First-principles data

Compound & Space group & System & Method & Remark & Result & expt. \\
\hline
Pt$_2$HfS$_6$ & No. 148 & 2D slab, 1 layer & HISS+SOC & - & theoretical band gap 2.81 eV & - \\
Ru$_3$Ti$_5$ & No. 123 & (1 1 0)-oriented surface, 6.5 Å film & r2SCAN+SOC & doubtful: it includes the strain energy of another functional's geometry & surface energy 2.41 J/m2 & - \\
AgYSe$_2$ & No. 113 & (0 0 1)-oriented surface, 8.6 Å film & TASK & - & ionization energy 5.66 eV & - \\
NiNbTe$_5$ & No. 11 & Zn$_\text{Ni}$, 1 in 4 & r2SCAN & doubtful: it includes the strain energy of another functional's geometry & substitution energy 0.59 eV & - \\
tin disulfide (SnS$_2$) & No. 166 & Si$_\text{Sn}$ (site 1 of 2), 1 in 12 & rev-vdW-DF2 & - & substitution energy -0.06 eV & - \\
germanium disulfide (GeS$_2$) & No. 122 & - & LDA & - & theoretical widest gap near the Fermi level 2.492 eV; theoretical gap between filled and empty levels 2.492 eV & GeS2 (amorphous): optical gap 3.07 eV (298 K, Tauc gap) \\
ReTaSi & No. 157 & - & r2SCAN & - & lattice constant a 6.836 Å; lattice constant c 3.276 Å & - \\
In$_2$Pd$_4$Ca & No. 136 & - & optB88-vdW & doubtful: it includes the strain energy of another functional's geometry & energy of formation -0.48 eV/atom & - \\
La6In2NO & Fm-3m & Sn substituting for In, 1 in 8 & r2SCAN+SOC & doubtful & density of states within about 0.4 eV of the Fermi level 0.528 states/eV per atom & - \\
α-PbO2-type germanium dioxide & - & - & HSE06 & - & lattice constant a 4.307 Å; lattice constant b 5.316 Å; lattice constant c 4.761 Å; density 6.374 g/cm³; mean distance to the nearest neighbour 1.864 Å; mean distance from Ge to its 6 nearest neighbours 1.890 Å & GeO2 (rutile, P42/mnm): density 6.2777 g/cm³ (298 K, X-ray density) \\
strontium aluminum niobate (Sr$_2$AlNbO$_6$) & No. 225 & Ir$_\text{Nb}$, 1 in 4 & MS-PBEl & - & net spin moment of the cell 2 μB; largest spin moment on one atom 1.073 μB & - \\
In$_3$Zn$_2$ & No. 127 & (1 0 1)-oriented surface, 12.6 Å film & HISS & doubtful & density of states within about 0.2 eV of the Fermi level 0.359 states/eV per atom & - \\